Computed values

Si2CGe (P3m1) / DFT (PBEsol) / electronic DOS in a window of about ±0.4 eV centered on the Fermi energy 0.215 states/eV per atom
MgLaGa (P31m) / DFT (PBE) / electronic DOS in a window of about ±0.4 eV centered on the Fermi energy 0.529 states/eV per atom
MoVS4 (P-6m2), antimony atom occupying a vanadium lattice site, 1 in 4 / PBE+D3(BJ) / electronic DOS in a window of about ±0.4 eV centered on the Fermi energy 0.330 states/eV per atom / total magnetic moment per cell 0.006 Bohr magnetons / maximum local spin moment 0.002 Bohr magnetons
NiSiAs (F-43m) / DFT (PBEsol) / electronic DOS in a window of about ±0.4 eV centered on the Fermi energy 0.538 states/eV per atom